formula & system & method & remark & result \\
\hline
gaseous NbI5 & name: niobium pentaiodide & B2GP-PLYP-D3(BJ)//ωB97X-D3(BJ) & not checked against measurements; includes a large, rough spin-orbit shift & vertical ionization energy 8.46 eV \\
gaseous AlFBr2 & name: dibromofluoroaluminium & ωB97M-V//ωB97X-D3(BJ) & - & vertical ionization energy 11.21 eV; adiabatic ionization energy 10.76 eV \\
gaseous Ga(MeCp) & name: (methylcyclopentadienyl)gallium & r2SCAN-D4//ωB97X-D3(BJ) & not checked against measurements & vertical ionization energy 8.37 eV; adiabatic ionization energy 7.86 eV \\
gaseous BrO2 & name: bromine dioxide & PBE0-D3(BJ)//ωB97X-D3(BJ) & not checked against measurements & vertical ionization energy 10.56 eV; adiabatic ionization energy 10.55 eV; vertical electron affinity 2.07 eV; adiabatic electron affinity 2.34 eV; anion vertical detachment energy 2.49 eV \\